DFT results

Compound & Space group & Case & Functional & d(Sn–S) of the most stretched bond at tensile strain ε = 9.4% [Å] & d(Sn–S) of the most stretched bond at tensile strain ε = 10% [Å] & d(Sn–S) of the most stretched bond at tensile strain ε = 11.2% [Å] & d(Sn–S) of the most stretched bond at tensile strain ε = 12.5% [Å] & d(Sn–S) of the most stretched bond at tensile strain ε = 15% [Å] & d(Sn–S) of the most stretched bond at tensile strain ε = 17.5% [Å] \\
\hline
SnS2 & P-3m1, trigonal & 1T, uniaxial stress, tensile along [0001], other stress components fully relaxed & r2SCAN+rVV10 & 2.573 & 2.573 & 2.572 & 2.572 & 2.572 & 2.572 \\